r²SCAN+rVV10 predicts that SrSb2O6(10-11) (P-31m)/CdZnTe2(100) (P-4m2) [zincblende (110)] has a work of separation of 0.45 J/m², a shortest distance across of 2.22 Å and an interface dipole of -0.01 eV.